DFT results

At the RPBE on rescaled r2SCAN geometries level, F trapped at a vacancy in V (Im-3m) (vacancies in equilibrium, under 1 bar of F2, if no compound forms) (remark: not checked against measurements; run without spin, though r2SCAN would give the crystal moments; beyond the dilute limit, so only a formal value) shows a log10 of the solubility in F atoms per host atom (100 °C) of 4.3, a log10 of the solubility in F atoms per host atom (400 °C) of 0.8 and a log10 of the solubility in F atoms per host atom (800 °C) of -0.7.
At the PBEsol level, zinc blende Al0.75Sc0.25N with Hf on 4.17% of the cation sites and C on 4.17% of the anion sites (stress-free, one quasi-random Al34Sc12Hf2C2N46 cell) (remark: not checked against measurements) shows an energy relative to the wurtzite phase of 110.8 meV per formula unit.
At the HSE06-D3(BJ)//r2SCAN+rVV10 level, the reaction Sc(HCOO)* + 2 F* → Sc vacancy + ScF2(HCOO)(g) at a top Sc atom (originally bonded to 6 F) on sixfold-coordinated site on ScF3(100) (1.62 nm² cell) (remark: not checked against measurements; includes a rearrangement of the surface; the vacancy's form may be peculiar to r2SCAN+rVV10) shows a desorption energy of the etch product of 5.43 eV.
According to rev-vdW-DF2, the surface reaction CH3CCH_ads → CH2CCH_ads + H_ads on single-crystal Ir(100) (remark: not checked against measurements) has a reaction energy (each species adsorbed separately) of -0.16 eV.
At the ωB97M-V/SMD//B3LYP-D4 with no outer waters and a literature proton hydration energy level, the acid ionization [TiO(H2PO4)2(H2O)3](aq) ⇌ H⁺(aq) + [Ti(H2PO4)2(OH)3(H2O)]⁻(aq) (ligand, in any protonation state: phosphate) (remark: this method missed its lab check; the method's mean absolute error on like measurements is 4.1 log units) shows a pKa at 25 °C of -0.2 and a standard Gibbs energy of reaction at 25 °C of -1.1 kJ/mol.
At the HSE06 level, a substitutional Cu impurity at the Mo site (Cu_Mo) in 2H-molybdenum(IV) selenide shows a distance from the Cu atom to its nearest neighbour, Se (charge 0) of 2.33 Å, a displacement of the Cu atom from the lattice site (charge 0) of 0.51 Å, a distance from the Cu atom to its nearest neighbour, Se (charge -1) of 2.33 Å, a displacement of the Cu atom from the lattice site (charge -1) of 0.51 Å, a distance from the Cu atom to its nearest neighbour, Se (charge -2) of 2.39 Å and a displacement of the Cu atom from the lattice site (charge -2) of 0.53 Å.
At the DD-PBE0 on HSE06 geometries level, Ca on Al's site next to interstitial H in wurtzite AlN (P63mc) (charge -1, spin 1/2, about Cs symmetry, nucleus: N with 4 Al at 1.88 to 1.92 Å, 2.16 Å from the atom with the most spin) (remark: this charge is never the stable one) shows an isotropic ¹⁴N hyperfine coupling a of 9.83 MHz, an axial ¹⁴N hyperfine coupling b (A∥ = a + 2b) of 2.75 MHz, a quadrupole coupling eQVzz/h of ¹⁴N of -0.15 MHz and a net spin on the atom (in its Voronoi cell) of 0.048 electrons.
At the HSE06 level, the complex formed by a substitutional Se atom and a substitutional Ga atom (Se_Si–Ga_Si) in elemental silicon-I (net spin 0 μB at charge +1 and 1 μB at charge 0) shows a transition level above valence band (+1/0) of 0.96 eV and a transition level below conduction band (+1/0) of 0.18 eV.
According to PBE0-D3(BJ)//ωB97X-D3(BJ), the gas-phase protolysis SiHI2N(CH3)2 + HI → SiI3N(CH3)2 + H2 (remark: the same calculation in ωB97M-V missed its lab check on activation energies) has an activation enthalpy at 298 K (from separated reactants, singlet path) of 124.2 kJ/mol.
According to LAK on r2SCAN geometries, the O atom (of those within 4 Å) whose 1s level changes most at an O vacancy holding one H (charge -1; with two electrons trapped on metals) in amorphous In-Ga-Zn oxide (In:Ga:Zn = 3:2:1) (remark: such values missed their lab check; a learned potential made the glass; most sites may ionize in a larger cell; some sites include a lasting rearrangement of the glass; most sites are probably less stable than at charge +1) has a size of the quadrupole coupling C_Q of ¹⁷O (mean over the 4 sites where it's bonded to 3 In) of 4.64 MHz, a size of the quadrupole coupling C_Q of ¹⁷O (mean over the 3 sites where it's bonded to 3 In and 1 Zn) of 2.68 MHz and a size of the quadrupole coupling C_Q of ¹⁷O (mean over the 5 sites where it's bonded to 1 In, 1 Ga and 1 Zn) of 4.47 MHz.
At the r2SCAN level, migration of the S_O–v_O pair in hexagonal germanium oxide (path: the lowest for long-range travel along one line, charge +2) (remark: a rival form or path lies close; depends on the cell's size; not checked against measurements) shows a migration barrier at a hydrostatic volume change of -1.5% of 2.880 eV, a migration barrier at a hydrostatic volume change of +1.5% of 2.945 eV, a migration barrier at -2% biaxial strain in the (001) plane of 2.975 eV, a migration barrier at -1% strain under uniaxial stress along [100] in the most favourable orientation of 2.921 eV and a migration barrier at +1% strain under uniaxial stress along [100] in the most favourable orientation of 2.876 eV.
At the LAK on r2SCAN geometries level, an O atom (neighbours Ga at 1.87 Å (which has 4 O), Ga at 1.88 Å (2 O), Zn at 1.98 Å (4 O); 2.81 Å from the defect) at an O vacancy with one H 2.8 Å away (charge 0; as H on metal; the missing O was bonded to 2 In and 1 Ga; the metals nearest to the vacant site are Ga at 1.8 Å, Ga at 2.3 Å, In at 2.4 Å, Zn at 2.5 Å and In at 2.9 Å) in amorphous In-Ga-Zn-O (In:Ga:Zn = 4:2:3) (remark: a learned potential made the glass; it may ionize in a larger cell; this form is never the stable one in HSE06) shows a net s spin on the atom (in its PAW sphere) of 0.007 electrons and a net p spin on the atom (in its PAW sphere) of 0.048 electrons.